Calculated properties

At the DFT (PBEsol) level, GaAlInB2N5 (Cm) (remark: doubtful: the cell and its end members may not have kept one structure) shows a ΔH_mix relative to GaAl2B2N5 (Cm) and GaIn2B2N5 (Cm) of 35.31 meV per atom.

According to DFT (PBEsol), Mg4ZnO5 (I4/m) (+1.5% biaxial strain in the (100) plane) has a volume of 9.6 Å^3/atom.

At the r²SCAN+D3(BJ) level, Zr6Zn2P (P-62m) shows a volume of 19.5 Å^3/atom.

According to r2SCAN meta-GGA, AgPdO2 (Pmmm) has a dimensionless electron–phonon coupling λ_el-ph of 0.403 and an electron mean free path at room temperature of 5.039 nm.